Ti(CH3NCH2)(N(CH3)2)3 adsorbed on Si-terminated C54-TiSi2(111) was studied in rev-vdW-DF2 (remark: this method missed its lab check), where its formation energy (against Ti(s), CH4(g), NH3(g) and H2(g)) equals 4.51 eV.
Within RPBE//rev-vdW-DF2, CH2C(CH2)NH adsorbed on Si-terminated CoSi2(111) (remark: the same calculation in rev-vdW-DF2 missed its lab check) is found to have a formation energy (against CH4(g), NH3(g) and H2(g)) of 3.91 eV.
O-precovered (10.9 nm⁻²), Al-terminated θ-CuAl2(001) with adsorbed C2H5 (1.46 nm² cell) was studied in optB88-vdW//rev-vdW-DF2 (remark: the same calculation in rev-vdW-DF2 missed its lab check on clean surfaces; the surface itself rearranges; an adsorbed state may be short-lived; the layer has a lower arrangement that the search missed; may include a further rebuilding of the surface), where its formation energy (against CH4(g) and H2(g)) equals 0.30 eV and its change in adsorption energy from the clean surface (positive if weaker) equals -0.48 eV.
Within RPBE//rev-vdW-DF2, adsorbed cyclo-CH2CH2CH2CHCHCH on the (111) surface of nickel (remark: the same calculation in rev-vdW-DF2 missed its lab check) is found to have a formation energy (against CH4(g) and H2(g)) of 6.62 eV.
CCHCHO on the (111) surface of copper was studied in RPBE//rev-vdW-DF2 (remark: the same calculation in rev-vdW-DF2 missed its lab check), where its formation energy (against CH4(g), H2O(g) and H2(g)) equals 6.17 eV.
F on O's site in amorphous Ga-Zn oxide (Ga:Zn = 1:1) (at an O site originally bonded to Ga at 1.92 Å, Ga at 1.96 Å, Zn at 2.00 Å, Zn at 2.21 Å, Fermi level at the conduction band minimum, against ½F2 and ½O2) was studied in HSE06 (relaxed in HSE06) (remark: a learned potential made the glass; not checked against measurements; one site in one model), where its formation energy (charge +1) equals -0.19 eV.
CH3CCHC(CH2)O* on Co/Si-terminated CoSi(100) with Si* preadsorbed at 15.4 nm⁻² (1.17 nm² cell) was studied in optB88-vdW//rev-vdW-DF2 (remark: the same calculation in rev-vdW-DF2 missed its lab check on clean surfaces; the surface itself rearranges), where its formation energy (against CH4(g), H2O(g) and H2(g)) equals 4.03 eV and its change in adsorption energy from the clean surface (positive if weaker) equals -0.33 eV.
Within rev-vdW-DF2, B-precovered Ir(111) (21.3 B per nm²) with adsorbed BH2 (1.03 nm² cell) (remark: this method missed its lab check on clean surfaces; the search may have missed a lower arrangement of the layer) is found to have a formation energy (against BH3(g) and H2(g)) of -2.17 eV and a change in adsorption energy from the clean surface (positive if weaker) of 0.11 eV.
Within optB88-vdW//rev-vdW-DF2, Mo(CH3NCH2)(N(CH3)2)3 adsorbed on Mo(110) precovered with 24.0 B per nm² (1.75 nm² cell) (remark: the same calculation in rev-vdW-DF2 missed its lab check on clean surfaces; the search may have missed a lower arrangement of the layer) is found to have a formation energy (against Mo(s), CH4(g), NH3(g) and H2(g)) of 4.22 eV and a change in adsorption energy from the clean surface (positive if weaker) of -0.23 eV.
Ru(PF3)3 on the (0001) surface of ruthenium was studied in optB88-vdW//rev-vdW-DF2 (remark: the same calculation in rev-vdW-DF2 missed its lab check; some starts fell apart, so it may be short-lived), where its formation energy (against Ru(s), HF(g), PH3(g) and H2(g)) equals -8.04 eV.
Within rev-vdW-DF2, Rh(cyclo[CH2CHCHCHCHCH])(MeCp) adsorbed on Rh(111) (remark: this method missed its lab check) is found to have a formation energy (against Rh(s), CH4(g) and H2(g)) of 9.87 eV.
Within r2SCAN+rVV10//rev-vdW-DF2, Ta(NH2)Cl4 adsorbed on N-terminated ε-TaN(10-11) (remark: the same calculation in rev-vdW-DF2 missed its lab check; a bond is so stretched that an adsorbate may be little more than its pieces; some starts fell apart, so it may be short-lived) is found to have a formation energy (against Ta(s), HCl(g), NH3(g) and H2(g)) of -8.95 eV.
SiH3 on Ni/Si-terminated NiSi(111) with preadsorbed Cp (1.9 nm⁻²) (1.54 nm² cell) was studied in rev-vdW-DF2 (remark: this method missed its lab check on clean surfaces), where its formation energy (against SiH4(g) and H2(g)) equals -0.90 eV.
Within rev-vdW-DF2, AlH(CH3)2Cl adsorbed on Al-terminated Al3Ta(110) (remark: this method missed its lab check) is found to have a formation energy (against Al(s), CH4(g), HCl(g) and H2(g)) of -1.36 eV.
interstitial F in a-InGaZnO4 at a reduced density of 5.24 g/cm³ (mean over sites, Fermi level at the conduction band minimum, against ½F2) was studied in HISS (remark: a learned potential made the glass; not checked against measurements), where its formation energy (charge -1) equals -3.83 eV.
Within HSE06 (relaxed in HSE06), interstitial Cl in amorphous In-Ga oxide (In:Ga = 1:5) (at a site where it rests at charge -1 as a chloride ion, with Cl bonded to Ga at 2.38 Å, In at 2.70 Å, Fermi level at the conduction band minimum, against ½Cl2) (remark: a learned potential made the glass; not checked against measurements; one site in one model) is found to have a formation energy (charge -1) of -0.62 eV.